DFT (PBE) run on CuLa₂O₄ (space group Cmce), Li incorporated on the Cu sublattice, 1 out of 4 finished: unit-cell edge length a = 5.329 Å, lattice constant b = 13.12 Å, unit-cell edge length c = 5.499 Å, mean dopant-site bond length (CN = 4) = 1.969 Å, change in average atomic volume = -1.910 %
r2SCAN meta-GGA run on CSi3 (space group P3m1), As substituting for C (site 1 of 2), 1 in 8 finished: unit-cell edge length a = 3.498 Å, unit-cell edge length c = 11.70 Å, mean dopant-site bond length (CN = 4) = 2.383 Å, change in average atomic volume = 5.255 %
DFT (PBEsol) run on Co₇Fe₉ (space group Pm-3m), Ru incorporated on the Fe sublattice (next to 8 Fe), 11.1% Ru-doped finished: unit-cell edge length a = 5.642 Å, mean dopant-site bond length (CN = 8) = 2.480 Å, change in average atomic volume = 2.155 %
DFT (PBEsol) run on L21 Fe₂MnSi, Cu incorporated on the Mn sublattice, 1 out of 8 finished: unit-cell edge length a = 5.518 Å, mean dopant-site bond length (CN = 8) = 2.428 Å, change in average atomic volume = -0.199 %